{"compound": "YScB2O6", "space_group": "R-3, rhombohedral", "method": "AFQMC on cohesion (with the RPA's size correction)", "atomisation energy per atom calculated with AFQMC [eV per atom]": 7.06, "relative correlation contribution to the cohesive energy [%]": 27}
{"compound": "MgRu5 intermetallic", "space_group": "Pbcm, orthorhombic", "method": "r2SCAN", "remark": "the magnetic order is undecided", "maximum local moment m_max [μB]": 0.39, "saturation magnetization [T]": 0.02, "absolute value of the spin polarization at EF [%]": 2, "energy by which FM order is favored over the best competing order [meV per magnetic atom]": 0.0}
{"compound": "Sn4TeS3", "space_group": "Pm-3m", "method": "r2SCAN+rVV10", "E_f [eV per atom]": -0.31}
{"compound": "Sn2B2O7", "space_group": "C2/m, monoclinic", "method": "DD-r2SCANH with spin-orbit coupling", "Eg^dir − Eg (DD-r2SCANH) [eV]": 0.13}
{"compound": "CsLiSn2", "space_group": "Fd-3m", "system": "(111) surface", "method": "r2SCAN", "remark": "perhaps lowered by a distortion", "surface energy σ [J/m²]": 0.33}
{"compound": "Sn4Si (tin silicide)", "space_group": "P-1, triclinic", "method": "r2SCAN", "calculated electronic band gap [eV]": 0.00}
{"compound": "Ca3LaHfTa3O14", "space_group": "R-3m", "method": "r2SCAN", "magnetization M [Bohr magnetons per atom]": 0.00}
{"compound": "SnSr3OSe4", "space_group": "Cmcm, orthorhombic", "method": "r2SCAN", "mean atomic volume [Å³/atom]": 32.4}
{"compound": "MoOCl2", "space_group": "C2/m", "method": "r2SCAN+rVV10", "modulus of rigidity [GPa]": 36, "elastic modulus (E) [GPa]": 87}
{"compound": "Rb3Hg2 intermetallic", "space_group": "Immm, orthorhombic", "system": "(001) surface", "method": "r2SCAN", "workfunction [eV]": 1.95}
{"compound": "GaSn2Sb (gallium tin antimonide)", "space_group": "I-42d, tetragonal", "method": "r2SCAN+rVV10", "calculated electronic band gap [eV]": 0.00}
{"compound": "Rb3KB4F16(110) surface", "space_group": "P-4m2, tetragonal", "method": "r2SCAN", "surface energy σ [J/m²]": 0.21}
{"compound": "BiCuSe2 (bismuth copper selenide)", "space_group": "Pnma, orthorhombic", "method": "r2SCAN+rVV10", "magnetization M [Bohr magnetons per atom]": 0.00}
{"compound": "CdMgGe2P4", "space_group": "P2221, orthorhombic", "method": "HSE06", "calculated minimum direct energy gap [eV]": 2.05, "crystallographic density Dx [g/cm^3]": 3.79, "energy above the convex hull of competing phases [meV atom⁻¹]": 1}
{"compound": "Mn3Ga2Al2 intermetallic", "space_group": "C2/m, monoclinic", "method": "r2SCAN", "mean atomic volume [Å³/atom]": 14.1}
{"compound": "NiTl2GeO5", "space_group": "P21/m, monoclinic", "method": "r2SCAN+U", "energy above the convex hull of competing phases [meV atom⁻¹]": 62}
{"compound": "VNbSrKO6", "space_group": "Fddd, orthorhombic", "method": "r2SCAN", "mean atomic volume [Å³/atom]": 12.1}
{"compound": "ScGa3O6", "space_group": "Pna21", "method": "r2SCAN", "crystallographic density Dx [g/cm^3]": 5.42, "energy above the convex hull of competing phases [meV atom⁻¹]": 23, "cohesive energy per atom [eV per atom]": 5.47}
{"compound": "Be3ScN3 (beryllium scandium nitride)", "space_group": "P63/mmc, hexagonal", "method": "diffusion Monte Carlo on cohesion (with LDA's fixed nodes, against r2SCAN)", "DMC correction to the cohesive energy [eV per atom]": -0.19}
{"compound": "W2OsFeNa4O12", "space_group": "P-1, triclinic", "method": "r2SCAN+U", "maximum local moment m_max [μB]": 4.00, "saturation magnetization [T]": 0.00, "energy by which FM order is favored over the best competing order [meV per magnetic atom]": -75}
{"compound": "SnIrS4 (tin iridium sulfide)", "space_group": "C2/m, monoclinic", "method": "r2SCAN+rVV10", "calculated minimum direct energy gap [eV]": 1.16}
{"compound": "Fe3GaSn2 intermetallic", "space_group": "P6/mmm, hexagonal", "method": "r2SCAN", "magnetization M [Bohr magnetons per atom]": 0.00}
{"compound": "FeTiB2O6", "space_group": "P-31c, trigonal", "method": "r2SCAN+U", "maximum local moment m_max [μB]": 3.53, "saturation magnetization [T]": 0.00, "energy by which FM order is favored over the best competing order [meV per magnetic atom]": -1}
{"compound": "GeSi3", "space_group": "C2221", "method": "r2SCAN", "mean atomic volume [Å³/atom]": 20.8}